DFT results

beta-silicon nitride, C(Si) | DD-RSH-CAM | lower end of the stable charge-state range: -2 e
bromellite (beryllia), vanadium-on-Be substitution | DD-RSH-CAM (remark: a charge may not be stable; this method missed its lab check) | lower end of the stable charge-state range: -4 e
zinc-blende Ge0.5Si0.5, Sr(Si) | DD-RSH-CAM (remark: a charge may not be stable) | lower end of the stable charge-state range: -2 e
diamond-cubic germanium (Fd-3m), Cu(Ge) | HSE06 (remark: a further charge may be stable; a charge may not be stable; this method missed its lab check) | lower end of the stable charge-state range: -3 e
ordered Hf0.5Zr0.5O2 (P-1), Si(Zr), alloy with an ordered atomic arrangement | r²SCAN with HSE06 band edges (remark: a further charge may be stable) | lower end of the stable charge-state range: -2 e
3R-molybdenum(IV) sulfide (R3m), Ru(i) | DD-RSH-CAM (remark: a lower state may be missing; a charge may not be stable; this method missed its lab check) | lower end of the stable charge-state range: -2 e
Ge4Se3S (P-1), interstitial C, an ordered alloy | HSE06 (remark: a lower state may be missing; a further charge may be stable; this method missed its lab check) | lower end of the stable charge-state range: -2 e
A-lanthanum(III) oxide, Rh(La) | HSE06 (remark: a further charge may be stable) | lower end of the stable charge-state range: -4 e
α-aluminum trifluoride (R-3c), Co(i) | HSE06 (remark: a lower state may be missing; a charge may not be stable; this method missed its lab check) | lower end of the stable charge-state range: -2 e
YAl3N4 (Cm), interstitial B, an ordered alloy | DD-RSH-CAM (remark: a charge may not be stable; a lower state may be missing; this method missed its lab check) | lower end of the stable charge-state range: -2 e
zinc telluride (F-43m), Cr(i) | r²SCAN+rVV10 with HSE06 band edges (remark: a lower state may be missing; the guest may have taken a host atom's site) | lower end of the stable charge-state range: 0.00 e
ordered Sc0.125Al0.875N (Cm), Cr(Sc), alloy with an ordered atomic arrangement | r²SCAN with HSE06 band edges (remark: a charge may not be stable; this method missed its lab check) | lower end of the stable charge-state range: -2 e
cubic BAs (F-43m), Na on B's site | DD-RSH-CAM (remark: a charge may not be stable) | lower end of the stable charge-state range: -2 e
monoclinic HfO2 (P21/c), interstitial F | DD-RSH-CAM (remark: a lower state may be missing; this method missed its lab check) | lower end of the stable charge-state range: -1 e
2H-molybdenum ditelluride (P63/mmc), Al(Mo) | r²SCAN+rVV10 with HSE06 band edges (remark: a charge may not be stable; this method missed its lab check) | lower end of the stable charge-state range: -2 e
GaAl7N8 (Cm), Bi on Ga's site, an ordered alloy | HSE06 (remark: a charge may not be stable) | lower end of the stable charge-state range: -2 e
Al7BN8 (Cm), Mg(Al), atomically ordered alloy, substitution at the 4b Wyckoff site, 4 neighbouring N atoms, average site–N distance 1.90 Å | HSE06 (remark: a lower state may be missing; not checked against measurements) | lower end of the stable charge-state range: -1 e
hexagonal germanium oxide, Zr(Ge) | HSE06 | lower end of the stable charge-state range: 0.00 e
t-zirconium oxide, Hf(Zr) | DD-RSH-CAM | lower end of the stable charge-state range: 0.00 e
monoclinic arsenic(III) selenide (P21/c), In(As), site 4e (3 × Se, mean bond length 2.42 Å) | DD-RSH-CAM (remark: a further charge may be stable; a charge may not be stable; a lower state may be missing) | lower end of the stable charge-state range: -2 e
C-type yttrium(III) oxide, Pt(i) | HSE06 (remark: a further charge may be stable; a lower state may be missing; a charge may not be stable; the carriers may be the host's own; this method missed its lab check) | lower end of the stable charge-state range: -3 e
ZB indium(III) phosphide, Ru(In) | DD-RSH-CAM (remark: a charge may not be stable) | lower end of the stable charge-state range: -1 e
alpha-aluminium oxide (R-3c), Ta(i) | r²SCAN with HSE06 band edges (remark: a lower state may be missing; a charge may not be stable) | lower end of the stable charge-state range: -3 e
zinc-blende gallium(III) phosphide (F-43m), Ta(Ga) | HSE06 | lower end of the stable charge-state range: -1 e
zinc-blende gallium antimonide, Ru(Ga) | r²SCAN+rVV10 with HSE06 band edges (remark: a charge may not be stable) | lower end of the stable charge-state range: -1 e
hexagonal boron nitride, Mo(B) | HSE06 (remark: a charge may not be stable) | lower end of the stable charge-state range: -2 e
FeSi-type RuSi (P213), interstitial Ni | DD-RSH-CAM (remark: a lower state may be missing; a charge may not be stable; a further charge may be stable; this method missed its lab check) | lower end of the stable charge-state range: -2 e
wurtzite indium(III) nitride, O(i) | DD-RSH-CAM (remark: a lower state may be missing; a further charge may be stable; this method missed its lab check) | lower end of the stable charge-state range: 0.00 e
4H-SiC, Mn on the C site, 2a site, CN = 4 (Si), d$_{avg}$ = 1.89 Å | DD-RSH-CAM (remark: a charge may not be stable; a further charge may be stable; this method missed its lab check) | lower end of the stable charge-state range: -1 e
2H-tungsten diselenide, Si(Se) | r²SCAN+rVV10 with HSE06 band edges (remark: a charge may not be stable) | lower end of the stable charge-state range: -2 e
zinc-blende AlAs (F-43m), interstitial Cu | r²SCAN with HSE06 band edges (remark: a lower state may be missing; a charge may not be stable) | lower end of the stable charge-state range: -1 e
tetragonal perovskite barium titanium oxide, F(i) | DD-RSH-CAM (remark: the perfect host is probably unstable at 0 K; a lower state may be missing; a further charge may be stable; this method missed its lab check) | lower end of the stable charge-state range: -1 e